Simulation summary

Zr4NbN4 (space group I4/m), (100) surface, 14.1 Å film
functional: hybrid DFT (HSE06)
remark: doubtful: it includes the strain energy of another functional's geometry
surface energy: 2.16 J/m²

orthorhombic Ti4Fe2As3(010) surface (space group Amm2), 22.1 Å thick film
functional: DFT (r2SCAN)
remark: doubtful
surface energy: 1.71 J/m²

K2NiF4-type Sr2RuO4(100) surface, 3.8 Å thick film
functional: DFT-PBEsol
surface energy: 0.94 J/m²

tetragonal La3ScZn4(110) surface (space group P4/mmm), 9.8 Å thick film
functional: DFT (r2SCAN)
surface energy: 0.86 J/m²

rhombohedral ordered Mg0.5Cd0.5Te(11-20) surface (space group R3m), 11.4 Å thick film
functional: DFT (r2SCAN)
surface energy: 0.33 J/m²

monoclinic ordered Cd0.25Zn0.75S0.75Se0.25(010) surface (space group Cm), 3.9 Å thick film
functional: DFT-PBEsol
surface energy: 0.36 J/m²

tetragonal RuPt(110) surface (space group P4/nmm), 5.7 Å thick film
functional: WC
remark: doubtful: it includes the strain energy of another functional's geometry
surface energy: 3.01 J/m²

tetragonal ScPtCu(100) surface (space group I4mm), 8.4 Å thick film
functional: SevenNet-l3i5 (machine-learned potential)
surface energy: 1.46 J/m²

CrFe2Al (space group P4/mmm), (110) surface, 5.9 Å film
functional: SevenNet-l3i5 (machine-learned potential)
surface energy: 2.05 J/m²

triclinic InSeO3F(001) surface (space group P-1), 13.1 Å thick film
functional: vdW-DF3-opt1
remark: doubtful: it includes the strain energy of another functional's geometry
surface energy: 0.43 J/m²

monoclinic Mg2YGa4(100) surface (space group C2/c), 8.1 Å thick film
functional: HISS
remark: doubtful: it includes the strain energy of another functional's geometry
surface energy: 1.02 J/m²

monoclinic WPt2Ni2(001) surface (space group C2/m), 8.6 Å thick film
functional: SevenNet-0 (machine-learned potential)
surface energy: 1.99 J/m²

triclinic RaI4(100) surface (space group P-1), 17.4 Å thick film
functional: DFT (r2SCAN)
remark: doubtful: it includes the strain energy of another functional's geometry
surface energy: 0.14 J/m²

hexagonal Sr2NiCu(10-10) surface (space group P6_3/mmc), 10.8 Å thick film
functional: HSEsol
remark: doubtful: it includes the strain energy of another functional's geometry
surface energy: 0.78 J/m²

tetragonal SrAu2ZnGa(100) surface (space group I-4m2), 10.7 Å thick film
functional: PET-OMat-S (machine-learned potential)
surface energy: 0.70 J/m²

tetragonal V4MoMn5(101) surface (space group P4/mmm), 11.2 Å thick film
functional: r2SCAN+rVV10
remark: doubtful: it includes the strain energy of another functional's geometry
surface energy: 3.99 J/m²